| Formula | Symmetry | Functional | Self-consistent r2SCAN magnetocrystalline anisotropy constant K [MJ/m³] | Magnetocrystalline anisotropy energy (MAE) per magnetic atom from self-consistent r²SCAN calculations [meV] |
|---|---|---|---|---|
| FePdPt | I4mm, No. 107 | r2SCAN with spin-orbit coupling, self-consistent | 2.68 | 0.714 |
| W2Fe6C | Pmmm, No. 47 | r2SCAN with spin-orbit coupling, self-consistent | 3.90 | 0.439 |